Simulation summary

bare Pnma-NiSi(010) (b < a, c), reaction Ru(tmm)(CO)3 → Ru(tmm)(CO)2* + CO* (Ru(tmm)(CO)3 = tricarbonyl(trimethylenemethane)ruthenium) at a full inhibitor layer of butanethiol (bound by BuSH → C4H9S* + H*; 4.4 per nm²), less one molecule per cell,, surface cell area 1.13 nm², p = 10 Pa
functional: transition-state theory on optB88-vdW//r2SCAN+rVV10
remark: not checked against measurements; the reference layer relaxed to a lower form; the slab has a lower form; with estimated vibrations
Arrhenius activation energy E_a with the adsorbed state as initial state, T = 250 °C: 2.16 eV
lg(k/s⁻¹) for the reaction starting from the adsorbed state, 250 °C: -9.8
log10 of the backward rate constant (s⁻¹) at 250 °C: 0.3
log10 of forward reaction events per site per second at 250 °C, disregarding the reverse reaction: -20.7

a-SiO2 with a surface OH coverage of 4.1 per nm², reaction [C6H5O]* + Ru(tmm)(CO)3 → [C6H5O]Ru(tmm)(CO)2* + CO (Ru(tmm)(CO)3 = tricarbonyl(trimethylenemethane)ruthenium) at a full inhibitor layer of phenol (bound by phenol + OH* → C6H5O* + H2O; 4.1 per nm²), less one molecule per cell,, surface cell area 1.45 nm², p = 10 Pa
functional: transition-state theory on r2SCAN+rVV10
remark: not checked against measurements; from a constrained structure, not a true saddle; one patch of a glass that a learned potential made; the slab has a lower form; with estimated vibrations
Arrhenius activation energy E_a with the adsorbed state as initial state, T = 250 °C: 2.47 eV
log10 of the prefactor of the reaction from the adsorbed state in s⁻¹ at 250 °C: 11.9
lg(k/s⁻¹) for the reaction starting from the adsorbed state, 250 °C: -11.9
log10 of the backward rate constant (s⁻¹) at 250 °C: 10.7
log10 of the probability of reaction per gas-surface collision at 250 °C: -24.5

bare TiN(100), reaction Ru(EtCp)2 → C14H17Ru* + H* (by C-H scission, on the surface's metal atoms; Ru(EtCp)2 = bis(ethylcyclopentadienyl)ruthenium) at a full inhibitor layer of p-toluidine (bound by toluidine → C7H8N* + ½ H2; 5.6 per nm²), less one molecule per cell,, 1.78 nm² cell, gas at 10 Pa
functional: transition-state theory on optB88-vdW//r2SCAN+rVV10
remark: not checked against measurements; from a constrained structure, not a true saddle; with estimated vibrations
Arrhenius activation energy E_a with the adsorbed state as initial state, T = 250 °C: 4.17 eV
lg(k/s⁻¹) for the reaction starting from the adsorbed state, 250 °C: -26.7
log10 of the probability of reaction per gas-surface collision at 250 °C: -36.9

Ru(0001), with a full layer of H in fcc hollows, reaction Ru(tmm)(CO)3 → C7H5O3Ru* + H* (by C-H scission; Ru(tmm)(CO)3 = tricarbonyl(trimethylenemethane)ruthenium), 1.01 nm² cell, gas at 10 Pa
functional: transition-state theory on r2SCAN+rVV10
remark: this method missed its lab check on sticking probabilities; another reaction may be faster; with estimated vibrations
Arrhenius activation energy E_a with the adsorbed state as initial state, T = 250 °C: 1.94 eV
log10 of the prefactor of the reaction from the adsorbed state in s⁻¹ at 250 °C: 12.0
lg(k/s⁻¹) for the reaction starting from the adsorbed state, 250 °C: -6.7
log10 of the backward rate constant (s⁻¹) at 250 °C: 10.1
log10 of the probability of reaction per gas-surface collision at 250 °C: -19.4

Mo(110) (clean surface), reaction MoF6 → MoF4* + F* + F* at a full inhibitor layer of pyridine (bound by pyridine → C5H4N* + ½ H2; 4.6 per nm²), surface cell area 1.54 nm², p = 10 Pa
functional: transition-state theory on optB88-vdW//r2SCAN+rVV10
remark: not checked against measurements; each molecule is taken to wait as the bound ion; from a constrained structure, not a true saddle; the adsorbed precursor is ionized, so this holds only at about one per cell; the inhibitors move aside, over an unknown barrier; the top may be a constrained point on the way into the layer; with estimated vibrations
Arrhenius activation energy E_a with the adsorbed state as initial state, T = 400 °C: 0.95 eV
lg(k/s⁻¹) for the reaction starting from the adsorbed state, 400 °C: 5.1
log10 of forward reaction events per site per second at 400 °C, disregarding the reverse reaction: 4.1

amorphous Si3N4 with 4.3 NH2 and 4.3 NH per nm², carrying the product of N-H* + Ru(acac)3 → N-Ru(acac)2* + Hacac, reaction Ru(acac)2* + H2 → RuH(acac)* + Hacac, surface cell area 2.33 nm², p = 10 Pa
functional: transition-state theory on optB88-vdW//r2SCAN+rVV10
remark: not checked against measurements; a higher saddle may lie on the way; an approximate top, which may be no true saddle; its edge-sharing tetrahedra may be unusually reactive; one patch of a glass that a learned potential made; the slab has a lower form
Arrhenius activation energy E_a with the adsorbed state as initial state, T = 250 °C: 1.23 eV
lg(k/s⁻¹) for the reaction starting from the adsorbed state, 250 °C: -1.7
log10 of the backward rate constant (s⁻¹) at 250 °C: 9.3
log10 of the probability of reaction per gas-surface collision at 250 °C: -17.0

a-HfO2 with a surface OH coverage of 6.7 per nm², reaction [C8H17O3P]H* + HfCp(NMe2)3 → [C8H17O3P]Hf(C5H5)(NMe2)2* + HNMe2 (HfCp(NMe2)3 = (cyclopentadienyl)tris(dimethylamido)hafnium) at a full inhibitor layer of octylphosphonic acid (bound by OctPO3H2 + OH* → PC8H17O3* + H* + H2O; 5.0 per nm²), surface cell area 1.19 nm², p = 10 Pa
functional: transition-state theory on HSE06-D3(BJ)//r2SCAN+rVV10
remark: not checked against measurements; from a constrained structure, not a true saddle; one patch of a glass that a learned potential made; the reference layer relaxed to a lower form; with estimated vibrations
Arrhenius activation energy E_a with the adsorbed state as initial state, T = 250 °C: 7.89 eV
lg(k/s⁻¹) for the reaction starting from the adsorbed state, 250 °C: -67.9
log10 of the probability of reaction per gas-surface collision at 250 °C: -82.2

W(110) (clean surface), reaction WF6 → WF5* + F* at a full inhibitor layer of acetic acid (bound by AcOH → C2H3O2* + ½ H2; 7.4 per nm²), surface cell area 1.48 nm², p = 10 Pa
functional: transition-state theory on rev-vdW-DF2//r2SCAN+rVV10
remark: not checked against measurements; from a constrained structure, not a true saddle; the adsorbed precursor is ionized, so this holds only at about one per cell; the inhibitors move aside, over an unknown barrier; the top may be a constrained point on the way into the layer; with estimated vibrations
Arrhenius activation energy E_a with the adsorbed state as initial state, T = 400 °C: 3.20 eV
lg(k/s⁻¹) for the reaction starting from the adsorbed state, 400 °C: -12.6
log10 of forward reaction events per site per second at 400 °C, disregarding the reverse reaction: -18.5

H-terminated Si0.5Ge0.5(100)-(2×1) (one H per dimer atom), reaction Ge-H* + Ru(EtCp)2 → Ge-Ru(EtCp)* + EtCpH (Ru(EtCp)2 = bis(ethylcyclopentadienyl)ruthenium), surface cell area 1.22 nm², p = 10 Pa
functional: transition-state theory on HSE06-D3(BJ)//r2SCAN+rVV10
remark: r2SCAN+rVV10 missed its lab check on sticking probabilities; one random arrangement of the alloy
Arrhenius activation energy E_a with the adsorbed state as initial state, T = 250 °C: 1.98 eV
lg(k/s⁻¹) for the reaction starting from the adsorbed state, 250 °C: -6.4
log10 of the backward rate constant (s⁻¹) at 250 °C: 6.4
log10 of the probability of reaction per gas-surface collision at 250 °C: -16.9

clean C54-TiSi2(001), reaction Hf(NMe2)4 → C8H23HfN4* + H* (by C-H scission; Hf(NMe2)4 = tetrakis(dimethylamido)hafnium) at a full inhibitor layer of (dimethylamino)trimethylsilane (bound by SiMe3(NMe2) → SiC3H9* + C2H6N*; 1.3 per nm²), surface cell area 1.57 nm², p = 10 Pa
functional: transition-state theory on r2SCAN+rVV10
remark: not checked against measurements; the slab has a lower form; with estimated vibrations
Arrhenius activation energy E_a with the adsorbed state as initial state, T = 250 °C: 0.92 eV
lg(k/s⁻¹) for the reaction starting from the adsorbed state, 250 °C: -0.8
log10 of the backward rate constant (s⁻¹) at 250 °C: 9.1
log10 of the probability of reaction per gas-surface collision at 250 °C: -14.1

bare cubic TaN(100), distorted, reaction Ta(NMe2)5 → Ta(NMe2)4* + NMe2* (Ta(NMe2)5 = pentakis(dimethylamido)tantalum) at a full inhibitor layer of aniline (bound by aniline → C6H6N* + ½ H2; 3.9 per nm²), surface cell area 1.54 nm², p = 10 Pa
functional: transition-state theory on r2SCAN+rVV10
remark: not checked against measurements; a structure isn't fully relaxed; from a constrained structure, not a true saddle; its electronic state is in doubt; the ideal slab's distortion is peculiar to this cell; with estimated vibrations
Arrhenius activation energy E_a with the adsorbed state as initial state, T = 250 °C: 6.56 eV
log10 of the prefactor of the reaction from the adsorbed state in s⁻¹ at 250 °C: 10.2
lg(k/s⁻¹) for the reaction starting from the adsorbed state, 250 °C: -53.0
log10 of the probability of reaction per gas-surface collision at 250 °C: -66.8

amorphous MoO3 with 4.1 OH/nm² (model of the native oxide on Mo), reaction C4H12NSi* + H2 → C4H13NSi + H* at a full inhibitor layer of bis(dimethylamino)dimethylsilane (bound by SiMe2(NMe2)2 + H* → SiC4H12N* + C2H7N; 2.0 per nm²), surface cell area 1.46 nm², p = 10 Pa
functional: transition-state theory on HSE06-D3(BJ)//r2SCAN+rVV10
remark: r2SCAN+rVV10 missed its lab check on layers' densities and losses; from a constrained structure, not a true saddle; one patch of a glass that a learned potential made; with estimated vibrations
Arrhenius activation energy E_a with the adsorbed state as initial state, T = 250 °C: 1.89 eV
lg(k/s⁻¹) for the reaction starting from the adsorbed state, 250 °C: -6.1
log10 of the probability of reaction per gas-surface collision at 250 °C: -18.7

bare CoSi2(111) slab with a Si-Co-Si top trilayer, reaction [C4H9S]* + HfCl4 → Cl* + [C4H9S]HfCl3 at a full inhibitor layer of butanethiol (bound by BuSH → C4H9S* + H*; 3.6 per nm²), less one molecule per cell,, surface cell area 1.10 nm², p = 10 Pa
functional: transition-state theory on rev-vdW-DF2//r2SCAN+rVV10
remark: not checked against measurements; with estimated vibrations
Arrhenius activation energy E_a with the adsorbed state as initial state, T = 250 °C: 0.48 eV
lg(k/s⁻¹) for the reaction starting from the adsorbed state, 250 °C: 8.0
log10 of the backward rate constant (s⁻¹) at 250 °C: 11.9
k_B T² d ln k_des/dT for the gaseous product at 250 °C: 1.21 eV
lg(k_des/s⁻¹) for gaseous product desorption, T = 250 °C: 7.4
log10 of the probability of reaction per gas-surface collision at 250 °C: -8.6

2×1-reconstructed Si(100) with both atoms of each dimer terminated by one Cl apiece, reaction Ru(tmm)(CO)3 → Ru(tmm)(CO)2* + CO (Ru(tmm)(CO)3 = tricarbonyl(trimethylenemethane)ruthenium), surface cell area 1.18 nm², p = 10 Pa
functional: transition-state theory on r2SCAN+rVV10
remark: this method missed its lab check on sticking probabilities
Arrhenius activation energy E_a with the adsorbed state as initial state, T = 250 °C: 1.87 eV
log10 of the prefactor of the reaction from the adsorbed state in s⁻¹ at 250 °C: 13.9
lg(k/s⁻¹) for the reaction starting from the adsorbed state, 250 °C: -4.0
log10 of the backward rate constant (s⁻¹) at 250 °C: 8.4
log10 of the probability of reaction per gas-surface collision at 250 °C: -18.3

Cu(111) (clean surface), reaction Ru(tmm)(CO)3 → Ru(tmm)(CO)2* + CO* (Ru(tmm)(CO)3 = tricarbonyl(trimethylenemethane)ruthenium) at a full inhibitor layer of diethyl sulfide (bound by Et2S → C4H9S* + ½ H2; 2.7 per nm²), surface cell area 1.48 nm², p = 10 Pa
functional: transition-state theory on r2SCAN+rVV10
remark: not checked against measurements; the inhibitors move aside, over an unknown barrier; the top may be a constrained point on the way into the layer; with estimated vibrations
Arrhenius activation energy E_a with the adsorbed state as initial state, T = 250 °C: 0.80 eV
log10 of the prefactor of the reaction from the adsorbed state in s⁻¹ at 250 °C: 12.6
lg(k/s⁻¹) for the reaction starting from the adsorbed state, 250 °C: 4.9
log10 of the backward rate constant (s⁻¹) at 250 °C: 9.2
log10 of forward reaction events per site per second at 250 °C, disregarding the reverse reaction: -5.8

amorphous RuO2 film on Ru(0001) bearing 3.8 OH/nm² (model of the native oxide on Ru), reaction O-H* + RuCp2 → O-Ru(C5H5)* + CpH (RuCp2 = bis(cyclopentadienyl)ruthenium), surface cell area 1.57 nm², p = 10 Pa
functional: transition-state theory on rev-vdW-DF2//r2SCAN+rVV10
remark: this method missed its lab check on sticking probabilities; its electronic state is in doubt; one patch of a glass that a learned potential made
Arrhenius activation energy E_a with the adsorbed state as initial state, T = 250 °C: 1.40 eV
lg(k/s⁻¹) for the reaction starting from the adsorbed state, 250 °C: -0.4
log10 of the backward rate constant (s⁻¹) at 250 °C: 5.6
log10 of the probability of reaction per gas-surface collision at 250 °C: -9.6

hydroxylated hexagonal La2O3(0001) (10.0 OH/nm²), reaction [C4H9S]* + Hf(NMe2)4 → NMe2* + [C4H9S]Hf(NMe2)3 (Hf(NMe2)4 = tetrakis(dimethylamido)hafnium) at a full inhibitor layer of butanethiol (bound by BuSH + OH* → C4H9S* + H2O; 5.8 per nm²), surface cell area 1.20 nm², p = 10 Pa
functional: transition-state theory on rev-vdW-DF2//r2SCAN+rVV10
remark: not checked against measurements; from a constrained structure, not a true saddle; the slab has a lower form; the surface has many forms, and lower ones may exist; with estimated vibrations
Arrhenius activation energy E_a with the adsorbed state as initial state, T = 250 °C: 9.91 eV
lg(k/s⁻¹) for the reaction starting from the adsorbed state, 250 °C: -88.3
log10 of the probability of reaction per gas-surface collision at 250 °C: -103.2

a-Al2O3 (7.2 OH nm⁻²) holding the O-Ru(C5H5)* left by the reaction of bis(cyclopentadienyl)ruthenium with O-H*, which releases cyclopentadiene, reaction Ru(C5H5)* + H2 → RuH(C5H5)* + H* (with that H on an atom that held the fragment), surface cell area 1.11 nm², p = 10 Pa
functional: transition-state theory on optB88-vdW//r2SCAN+rVV10
remark: not checked against measurements; a bond of the adsorbed molecule is much longer than in the gas; one patch of a glass that a learned potential made; the slab has a lower form
Arrhenius activation energy E_a with the adsorbed state as initial state, T = 250 °C: 0.98 eV
lg(k/s⁻¹) for the reaction starting from the adsorbed state, 250 °C: 3.8
log10 of forward reaction events per site per second at 250 °C, disregarding the reverse reaction: -6.5

Cu2O(100) with 5.6 bridging OH per nm² (a model of copper's native oxide), reaction O-H* + HfCl4 → O-HfCl3* + HCl at a full inhibitor layer of acetylacetone (enol) (bound by Hacac + OH* → C5H7O2* + H2O; 2.8 per nm²), less one molecule per cell,, 1.43 nm² cell, gas at 10 Pa
functional: transition-state theory on HSE06-D3(BJ)//r2SCAN+rVV10
remark: not checked against measurements; the inhibitors move aside, over an unknown barrier; with estimated vibrations
Arrhenius activation energy E_a with the adsorbed state as initial state, T = 250 °C: 1.27 eV
lg(k/s⁻¹) for the reaction starting from the adsorbed state, 250 °C: 0.9
log10 of the backward rate constant (s⁻¹) at 250 °C: 10.8
log10 of the probability of reaction per gas-surface collision at 250 °C: 0.0

amorphous WO3 with 4.1 OH per nm² (a model of tungsten's native oxide), reaction O-H* + Ru(EtCp)(dmpd) → O-Ru(EtCp)* + Hdmpd (Ru(EtCp)(dmpd) = (2,4-dimethylpentadienyl)(ethylcyclopentadienyl)ruthenium), 1.46 nm² cell, gas at 10 Pa
functional: transition-state theory on r2SCAN+rVV10
remark: this method missed its lab check on sticking probabilities; a lower path may exist; one patch of a glass that a learned potential made; the saddle may be that of another motion
Arrhenius activation energy E_a with the adsorbed state as initial state, T = 250 °C: 0.23 eV
log10 of the prefactor of the reaction from the adsorbed state in s⁻¹ at 250 °C: 12.9
lg(k/s⁻¹) for the reaction starting from the adsorbed state, 250 °C: 10.7
log10 of the backward rate constant (s⁻¹) at 250 °C: 10.2
log10 of the probability of reaction per gas-surface collision at 250 °C: -0.9

amorphous Ta2O5 with 4.7 OH per nm², carrying the product of O-H* + MoO2Br2 → O-MoO2Br* + HBr, reaction MoO2Br* + H2 → MoHO2* + HBr, 1.27 nm² cell, gas at 10 Pa
functional: transition-state theory on r2SCAN+rVV10
remark: not checked against measurements; one patch of a glass that a learned potential made; the adsorbed and transition states count from slightly different forms of the surface; the precursor's own reaction is doubtful; the slab has a lower form
Arrhenius activation energy E_a with the adsorbed state as initial state, T = 250 °C: 1.47 eV
log10 of the prefactor of the reaction from the adsorbed state in s⁻¹ at 250 °C: 9.9
lg(k/s⁻¹) for the reaction starting from the adsorbed state, 250 °C: -4.3

clean germanium (100) surface with p(2×2) ordering of buckled dimers, reaction Ge2H6 → GeH2(GeH3)* + H*, surface cell area 1.28 nm², p = 10 Pa
functional: transition-state theory on rev-vdW-DF2//r2SCAN+rVV10
remark: this method missed its lab check on sticking probabilities; a lower path may exist
Arrhenius activation energy E_a with the adsorbed state as initial state, T = 250 °C: 0.41 eV
lg(k/s⁻¹) for the reaction starting from the adsorbed state, 250 °C: 7.8
log10 of the backward rate constant (s⁻¹) at 250 °C: 0.1
log10 of forward reaction events per site per second at 250 °C, disregarding the reverse reaction: 0.1